Calculations on the elementary step HI* → H* + I* on Cl/Rh(111) (Cl precoverage 7.0 nm⁻²) (surface cell area 1.01 nm²) with harmonic transition-state theory on r²SCAN+rVV10//rev-vdW-DF2 (remark: the same calculation in rev-vdW-DF2 missed its lab check on clean surfaces' barriers; the slab's lower magnetic state isn't used) yield a log10 of the backward rate constant in s⁻¹ (300 °C, per site at unit coverages) of 3.9.
With harmonic transition-state theory on rev-vdW-DF2, we obtain for SiH3OC(CH3)(CHC(CH3)(O))* → acac* + SiH3* on Ru(10-11) (acac: acetylacetonate) (remark: this method missed its lab check on barriers; the path may rise further; it probably has a faster way to split; only an estimate, as no saddle converged) a log10 of the backward rate constant in s⁻¹ (300 °C, per site at unit coverages) of -18.1 and a log10 of the reaction probability per collision from the gas (300 °C) of 0.0.